{"compound": "amorphous Ga-Zn-O with Ga:Zn = 1:1", "system": "Zn atom (bonded to 4 O; 3.83 Å from the defect) at an O vacancy (charge 0; the missing O was bonded to 1 Ga and 3 Zn; nearest metals Zn at 1.4 Å, Zn at 1.8 Å, Zn at 2.1 Å, Ga at 2.2 Å and Ga at 3.5 Å)", "method": "LAK on r2SCAN geometries", "remark": "such values missed their lab check; a learned potential made the glass", "⁶⁷Zn quadrupole coupling C_Q (eQV_zz/h) [MHz]": -24.3}
{"compound": "amorphous In-Zn-O with In:Zn = 1:2", "system": "Zn atom (bonded to 5 O; 2.35 Å from the defect) at interstitial H (charge +1; as a hydroxyl; nearest metals Zn at 2.4 Å, Zn at 2.5 Å, Zn at 2.5 Å, In at 2.6 Å and Zn at 2.6 Å)", "method": "LAK on r2SCAN geometries", "remark": "such values missed their lab check; a learned potential made the glass; the sign means little, as η is near 1", "⁶⁷Zn quadrupole coupling C_Q (eQV_zz/h) [MHz]": -22.4}
{"compound": "amorphous In-Zn-O with In:Zn = 1:5", "system": "Zn atom (bonded to 4 O; 3.23 Å from the defect) at an O vacancy holding one H (charge -1; as H on metal; the missing O was bonded to 1 In and 3 Zn; nearest metals Zn at 1.6 Å, Zn at 1.9 Å, In at 2.1 Å, Zn at 2.5 Å and Zn at 3.1 Å)", "method": "LAK on r2SCAN geometries", "remark": "such values missed their lab check; a learned potential made the glass; it may ionize in a larger cell; metals trap two of the electrons, and in HSE06 such forms are almost never as stable as charge +1", "⁶⁷Zn quadrupole coupling C_Q (eQV_zz/h) [MHz]": -16.1}
{"compound": "amorphous Ga-Zn-O with Ga:Zn = 1:2", "system": "Zn atom (bonded to 4 O; to 5 O without the defect; 3.59 Å from the defect) at an O vacancy holding two H (charge 0; as two H on metals; the missing O was bonded to 1 Ga and 3 Zn; nearest metals Ga at 1.7 Å, Zn at 2.2 Å, Zn at 2.4 Å, Zn at 2.5 Å and Zn at 3.3 Å)", "method": "HSE06 on r2SCAN geometries", "remark": "such values missed their lab check; a learned potential made the glass; includes a lasting rearrangement of the glass", "⁶⁷Zn quadrupole coupling C_Q (eQV_zz/h) [MHz]": -19.4}
{"compound": "amorphous In-Zn oxide (In:Zn = 1:1)", "system": "Zn atom (bonded to 5 O; to 4 O without the defect; 2.43 Å from the defect) at interstitial H (charge -1; as a hydroxyl; nearest metals Zn at 2.4 Å, Zn at 2.5 Å, Zn at 2.8 Å, Zn at 2.8 Å and Zn at 2.8 Å)", "method": "HSE06 on r2SCAN geometries", "remark": "such values missed their lab check; a learned potential made the glass; it may ionize in a larger cell; metals trap two of the electrons, and in HSE06 such forms are almost never as stable as charge +1", "⁶⁷Zn quadrupole coupling C_Q (eQV_zz/h) [MHz]": -5.8}
{"compound": "amorphous Ga-Zn-O with Ga:Zn = 1:5", "system": "Zn atom (bonded to 4 O at 1.89 to 2.01 Å), defect-free, melt-quenched sample 3", "method": "LAK on r2SCAN geometries", "remark": "such values missed their lab check; a learned potential made the glass", "⁶⁷Zn quadrupole coupling C_Q (eQV_zz/h) [MHz]": -20.0}
{"compound": "amorphous In-Zn-O with In:Zn = 1:3", "system": "Zn atom (bonded to 4 O; 3.83 Å from the defect) at an O vacancy holding one H (charge -1; as H on metal; the missing O was bonded to 3 In and 1 Zn; nearest metals Zn at 1.8 Å, In at 1.9 Å, Zn at 2.0 Å, In at 2.8 Å and In at 3.7 Å)", "method": "LAK on r2SCAN geometries", "remark": "such values missed their lab check; a learned potential made the glass; it may ionize in a larger cell; metals trap two of the electrons, and in HSE06 such forms are almost never as stable as charge +1; includes a lasting rearrangement of the glass", "⁶⁷Zn quadrupole coupling C_Q (eQV_zz/h) [MHz]": -13.2}
{"compound": "amorphous In-Ga-Zn-O (In:Ga:Zn = 2:1:3)", "system": "Zn atom (bonded to 4 O; 3.77 Å from the defect) at interstitial H (charge +1; as a hydroxyl; nearest metals Zn at 2.3 Å, Ga at 2.5 Å, Ga at 2.6 Å, In at 2.6 Å and In at 2.9 Å)", "method": "LAK on r2SCAN geometries", "remark": "such values missed their lab check; a learned potential made the glass", "⁶⁷Zn quadrupole coupling C_Q (eQV_zz/h) [MHz]": 21.2}
{"compound": "amorphous In-Ga-Zn-O (In:Ga:Zn = 1:3:6)", "system": "Zn atom (neighbours O at 1.95, 1.97 and 2.12 Å; H at 1.57 Å; nearest metal Zn at 2.79 Å; 1.57 Å from the defect) at interstitial H (charge -1; as H on metal; nearest metals Zn at 1.6 Å, Zn at 1.9 Å, Zn at 2.7 Å, Ga at 2.9 Å and Zn at 3.3 Å)", "method": "LAK on r2SCAN geometries", "remark": "such values missed their lab check; a learned potential made the glass; usually not the lowest form at this charge; includes a lasting rearrangement of the glass", "⁶⁷Zn quadrupole coupling C_Q (eQV_zz/h) [MHz]": 28.8, "EFG asymmetry parameter η": 0.67}